Q: What does the Boltzmann equation for a metal (on r2SCAN's electron-phonon coupling, with PBEsol's spin-orbit correction) give for Th5Sn3B in P63/mcm (spin-orbit: if heavy)?
A: The phonon-limited resistivity at 300 K in r2SCAN, with any correction for spin-orbit coupling is 119.35 μΩ cm, the phonon-limited resistivity at 300 K along the best direction in r2SCAN, with any correction for spin-orbit coupling is 54.39 μΩ cm, the ratio of the highest to the lowest resistivity by direction in r2SCAN, with any correction for spin-orbit coupling is 5.45, the mean free path of electrons at 300 K in r2SCAN, with any correction for spin-orbit coupling is 2.7 nm, the Drude lifetime of the electrons at 300 K in r2SCAN, with any correction for spin-orbit coupling is 8.5 fs and the resistivity at 300 K of a square wire 8 nm wide in r2SCAN, with any correction for spin-orbit coupling is 60.5 μΩ cm.